gaseous GaMe2Cl, name: chlorodimethylgallium by CCSD(T)//ωB97X-D3(BJ) → vertical ionization energy 10.18 eV
gaseous NFBr2, name: dibromofluoroamine by B2GP-PLYP-D3(BJ)//ωB97X-D3(BJ) → vertical ionization energy 10.47 eV
gaseous Al(C5Me5)Me, name: methyl(pentamethylcyclopentadienyl)aluminium by r2SCAN-D4//ωB97X-D3(BJ) (remark: not checked against measurements) → vertical ionization energy 5.61 eV, adiabatic ionization energy 4.68 eV, vertical electron affinity 0.15 eV, adiabatic electron affinity (the anion is rearranged) 0.65 eV, anion vertical detachment energy (the anion is rearranged) 1.64 eV
gaseous SiCl2(NHtBu), name: (tert-butylamido)dichlorosilicon by r2SCAN-D4//ωB97X-D3(BJ) (remark: not checked against measurements) → vertical ionization energy 7.92 eV, adiabatic ionization energy 6.74 eV, vertical electron affinity 0.97 eV, adiabatic electron affinity 2.01 eV, anion vertical detachment energy 2.93 eV